{"formula": "LaTh", "sg": "P4/mmm", "xc": "r²SCAN", "E_f [eV atom⁻¹]": 0.06}